- thermal ALD of TiSi2 on Si-terminated C49-TiSi2(021) (axes a < c < b) from TiCpCl3, then SiH3CH3, doses: 10 Pa for 2 s then 100 Pa for 10 s, with 5 s purges: a mean-field microkinetic model on r2SCAN+rVV10//rev-vdW-DF2 (worse than guessing on published processes) (remark: this model missed its lab check; the model has no sink for the precursor's carbon, so any that stays limits growth; no growth of TiSi2, with solid SiC favoured; that may be false, as this functional puts deposition too far uphill) net growth per cycle of silicon at a deposition temperature of 400 °C 0.00 atoms/nm², net growth per cycle of titanium at a deposition temperature of 400 °C 0.00 atoms/nm²
- thermal atomic layer deposition of Ti$_5$Si$_3$ from Ti(CH$_3$)Cl$_3$ followed by SiH$_3$Cl on the mixed Si/Ti-terminated Ti$_5$Si$_3$(0001) surface, doses: 10 Pa for 2 s then 100 Pa for 10 s, with 5 s purges: a mean-field microkinetic model on optB88-vdW//rev-vdW-DF2 (worse than guessing on published processes) (remark: this model missed its lab check; growth from the precursor alone may be false; the model has no sink for the precursor's carbon, so any that stays limits growth; saturation is unsure, as dense layers rebuild the surface; no growth of Ti5Si3, with solid TiC favoured; that may be false, as this functional puts deposition too far uphill; not yet steady) net growth per cycle of silicon at a deposition temperature of 100 °C 0.00 atoms/nm², net growth per cycle of titanium at a deposition temperature of 100 °C 0.013 atoms/nm²